Calculated properties

[GGA-PBEsol] ScHfTi₄ (space group P6̄) (remark: doubtful: the cell and its end members may not have kept one structure): enthalpy of mixing ΔH_mix from the P6̄2m end members ScTi₅ and ScHf₅ = 20.32 meV/atom